Compound  Symmetry  Functional  Volume [Å³/atom]
La5Cu2Al  I4/mcm  r2SCAN  28.6
Y4InSe3  I4/mmm  r2SCAN+rVV10  25.2
BBa2InPd6  #166  r2SCAN  20.6
Ca5Mn3O24Ti5Y3  #1  r2SCAN+U  11.2
half-Heusler IrNbSn  -  r2SCAN  19.9
CrO6PuSr2  #2  r2SCAN+U  13.3
Ga6LaNi  #123  r2SCAN  18.0
BiCa2NbO6  #36  r2SCAN  15.4
Al2IrSr  #160  r2SCAN  23.2
Ge2RhSrZn  #119  r2SCAN  19.4
Bi2O6SrTi  #146  r2SCAN  14.9
Mn3RhZr4  #47  r2SCAN  18.2
CaCu4Si2  #140  r2SCAN  14.6
ZrTi2InN  P4/mmm  r2SCAN  16.0
Ca2MnPt4Si3  #115  r2SCAN  17.7
Cu3Au2Zn3  Pmmm  r2SCAN  13.8